formula & symmetry & case & method & remark & result & observed \\
\hline
(010)-oriented Al$_{3}$Ga$_{2}$P$_{3}$As$_{2}$ surface & No. 8 & 5.9 Å film & DFT-PBEsol & - & theoretical smallest direct gap 0.607 eV & - \\
(010)-oriented FeMo surface & No. 67 & 4.2 Å film & DFT-PBEsol & - & work function 4.62 eV & - \\
(010)-oriented copper diselenide surface & No. 58 & 9.2 Å film & DFT-r2SCAN & - & theoretical band gap 0.00 eV & bulk CuSe2 (phase not stated): band gap 0 eV (a metal, no gap) \\
rock-salt titanium(III) nitride & No. 225 & V$_{Ti}^{×}$ defect, 32-atom cell & DFT-PBEsol & - & mean outward shift of the defect site's first shell of neighbours 0.035 Å; largest shift of a host atom 0.058 Å & - \\
MgZnO2 & P3m1 & Ag substituting for Zn (site 1 of 2), 1 in 8 & DFT-PBE & - & net spin moment of the cell 1 μB; largest spin moment on one atom 0.302 μB & - \\
(11-20)-oriented NbTaHfC$_{3}$ surface & No. 156 & 4.8 Å film & MACE-MPA-0 (machine-learned potential) & - & surface energy 2.96 J/m² & - \\
hexacelsian (barium aluminum silicate) & No. 147 & Ga$_{Si}$ defect, 1 in 6 & SevenNet-l3i5+D3(BJ) (machine-learned potential) & - & substitution energy 5.26 eV & - \\
CSi$_{4}$ & No. 12 & C$_{Si}^{×}$ defect (site 2 of 4), 30-atom cell, Si-rich & r²SCAN+rVV10 & - & formation energy -1.16 eV & - \\
Ag$_{3}$Tl & No. 225 & - & DFT-PBEsol & doubtful & density of states within about 0.4 eV of the Fermi level 0.276 states/eV per atom & - \\
Zn$_{3}$CdMg$_{2}$O$_{6}$ & No. 8 & V$_{O}^{×}$ defect (site 6 of 6), 24-atom cell & PBE+D3(BJ) & - & theoretical widest gap near the Fermi level 0.726 eV; theoretical gap between filled and empty levels 0.726 eV & - \\
GeC & P3m1 & N substituting for C (site 4 of 5), 1 in 20 & DFT (LDA) & doubtful: it includes the strain energy of another functional's geometry & substitution energy -0.36 eV & - \\
Pt4GeSi & C2/m & - & PET-OMAD-S (machine-learned potential) & - & bulk modulus 203 GPa & - \\
(001)-oriented FeSi-type GaPt surface & - & 5.0 Å film & DFT-r2SCAN & - & work function 4.86 eV & - \\
Si$_{4}$Ge$_{3}$C & No. 215 & - & PET-MAD-S 1.6 (machine-learned potential) & - & energy of mixing from SiGe and SiC in the F-43m structure 264.3 meV/atom & - \\
ReAg2Cl6 & R-3 & - & rev-vdW-DF2 & - & largest spin moment on one atom 2.260 μB & - \\
δ′-NbN & P63/mmc & (11-20) surface, 8.9 Å film & DFT-PBE & doubtful: it includes the strain energy of another functional's geometry & surface energy 2.65 J/m² & - \\